First-principles data

With DFT (r2SCAN), we obtain for SrLa3Cu4O10 in Pm an orbital-resolved DOS at E_F for Sr 4d (eV⁻¹ per Sr atom) of 0.005, an orbital-resolved DOS at E_F for La 5d (eV⁻¹ per La atom) of 0.006, an orbital-resolved DOS at E_F for La 4f (eV⁻¹ per La atom) of 0.003, an orbital-resolved DOS at E_F for Cu 3d (eV⁻¹ per Cu atom) of 0.19 and an orbital-resolved DOS at E_F for O 2p (eV⁻¹ per O atom) of 0.082.
Calculations on ScHf3 in Pmmn with DFT (r2SCAN) yield an orbital-resolved DOS at E_F for Sc 3d (eV⁻¹ per Sc atom) of 0.50 and an orbital-resolved DOS at E_F for Hf 5d (eV⁻¹ per Hf atom) of 0.63.
With DFT (r2SCAN), we obtain for Mn4Ni15Ga intermetallic in P4/mmm, no. 123 an orbital-resolved DOS at E_F for Mn 3d (eV⁻¹ per Mn atom) of 0.20, an orbital-resolved DOS at E_F for Ni 3d (eV⁻¹ per Ni atom) of 0.44, an orbital-resolved DOS at E_F for Ga 4s (eV⁻¹ per Ga atom) of 0.066 and an orbital-resolved DOS at E_F for Ga 4p (eV⁻¹ per Ga atom) of 0.18.
Calculations on YNiRh2 intermetallic in R-3m, no. 166 with DFT (r2SCAN) yield an orbital-resolved DOS at E_F for Y 4d (eV⁻¹ per Y atom) of 0.25, an orbital-resolved DOS at E_F for Ni 3d (eV⁻¹ per Ni atom) of 0.62 and an orbital-resolved DOS at E_F for Rh 4d (eV⁻¹ per Rh atom) of 0.65.